{"compound": "reduced-density amorphous InGaZnO4 (ρ = 5.24 g cm⁻³)", "system": "O atom (neighbours Ga at 1.83 Å (which has 3 O), Ga at 1.84 Å (4 O), Zn at 2.03 Å (4 O); 3.08 Å from the defect) at an O vacancy holding one H (charge 0; as H on metal; the missing O was bonded to 1 In, 1 Ga and 1 Zn; nearest metals In at 1.5 Å, Ga at 1.8 Å, Zn at 2.2 Å, Zn at 3.4 Å and Zn at 3.5 Å)", "method": "HSE06 on r²SCAN geometries", "remark": "a learned potential made the glass; this form is never the stable one in HSE06", "Ns↑ − Ns↓ in the atom's PAW sphere [electrons]": 0.009, "l = 1 projected spin population in the atom's PAW augmentation sphere [electrons]": 0.050}